Computed values

formula; space group; system; theory; result
thortveitite-type Lu2Si2O7; -; on the lattice of In2Si2O7; PBE; "avg. NN distance rNN 1.734 Å; mean bond length between the Lu site and its 6 nearest neighbours 2.206 Å"
LuLaTe6; -; ultrathin sheet, +1.5% biaxial strain in its plane; PBE; "avg. NN distance rNN 3.170 Å; out-of-plane distance between the outermost atoms 9.222 Å; shortest Te–X distance (X in the first shell) 3.129 Å; longest Te bond length in the first coordination shell 3.414 Å"
Ag2Pd7Sn3; P3m1, No. 156; on the lattice of Ag2Cu7Sn3; PBEsol; "avg. NN distance rNN 2.654 Å; average Pd-site bond length (first coordination sphere) 2.829 Å"
rutile-type NiF2; -; +1.6% biaxial strain in the (001) plane, other dimensions held; r²SCAN; avg. NN distance rNN 2.019 Å